Calculated properties

ordered Cs₀.₅Rb₀.₅NaS [No. 99] was studied in PBEsol, where its reciprocal of the direction-averaged inverse hole effective mass equals 1.240 mₑ, its modulus of rigidity (Hill average) equals 11.74 GPa, its Hill-averaged Young's modulus equals 30.20 GPa, its elastic constant C11 equals 43.66 GPa and its elastic constant C12 equals 8.23 GPa.

Within r2SCAN+rVV10, RaPbSeO6 [P312] (remark: doubtful) is found to have a reciprocal of the direction-averaged inverse hole effective mass of 6.203 mₑ.